Simulation summary

Within r²SCAN, GeTa2 (Pnma) is found to have an elastic constant C11 of 358 GPa, an elastic constant C12 of 185 GPa, an elastic constant C13 of 106 GPa, an elastic constant C22 of 287 GPa, an elastic constant C23 of 143 GPa and an elastic constant C33 of 376 GPa.
Ga4Rh5Sn (P4/mmm) was studied in r²SCAN, where its elastic constant C11 equals 317 GPa, its elastic constant C12 equals 128 GPa, its elastic constant C13 equals 148 GPa, its elastic constant C33 equals 293 GPa, its elastic constant C44 equals 41.7 GPa and its elastic constant C66 equals 60.4 GPa.
Ca2O8Sn3 (C2/m) was studied in r²SCAN, where its elastic constant C44 equals 63.3 GPa, its elastic constant C55 equals 55.1 GPa, its elastic constant C66 equals 31.0 GPa, its elastic constant C15 equals -0.7 GPa, its elastic constant C25 equals -6.9 GPa and its elastic constant C35 equals -30.0 GPa.
Within r2SCAN+rVV10, Na2In2GeS6 (Cc) is found to have an elastic constant C46 of 0.3 GPa.
Within r²SCAN, SbSc5Se4 (Immm) is found to have an elastic constant C44 of 27.9 GPa, an elastic constant C55 of 83.7 GPa and an elastic constant C66 of 27.6 GPa.
CaO6Ru2 (Pnma) was studied in r²SCAN, where its elastic constant C44 equals 76.0 GPa, its elastic constant C55 equals 106 GPa and its elastic constant C66 equals 60.4 GPa.
Within r²SCAN, Ir5TaW4 (P4/mmm) is found to have an elastic constant C11 of 693 GPa, an elastic constant C12 of 114 GPa, an elastic constant C13 of 223 GPa, an elastic constant C33 of 607 GPa, an elastic constant C44 of 219 GPa and an elastic constant C66 of 96.4 GPa.
Ba2S3 (I41md) was studied in r2SCAN+rVV10, where its elastic constant C11 equals 73.1 GPa, its elastic constant C12 equals 5.0 GPa, its elastic constant C13 equals 31.5 GPa, its elastic constant C33 equals 86.4 GPa, its elastic constant C44 equals 12.6 GPa and its elastic constant C66 equals 15.1 GPa.
FeNb2Si2 (Immm) was studied in r²SCAN, where its elastic constant C44 equals 140 GPa, its elastic constant C55 equals 79.8 GPa and its elastic constant C66 equals 163 GPa.
Within r²SCAN, CuIrPdS4 (Imma) is found to have an elastic constant C44 of 50.8 GPa, an elastic constant C55 of 48.8 GPa and an elastic constant C66 of 43.5 GPa.
Within r²SCAN, ZnO (P63mc) is found to have an elastic constant C11 of 210 GPa, an elastic constant C12 of 132 GPa, an elastic constant C13 of 109 GPa, an elastic constant C33 of 231 GPa and an elastic constant C44 of 36.5 GPa.
Within r²SCAN, Nb3Fe7CoAl (P3m1) is found to have an elastic constant C11 of 297 GPa, an elastic constant C12 of 117 GPa, an elastic constant C13 of 107 GPa, an elastic constant C33 of 312 GPa, an elastic constant C44 of 73.6 GPa and an elastic constant C14 of 5.2 GPa.